Calculated properties

LAK predicts that ordered Sc0.5Ga0.5YN2 [#65] (at the lattice parameters of ScIn2GaN4) has a reciprocal of the direction-averaged inverse hole effective mass of 0.450 mₑ.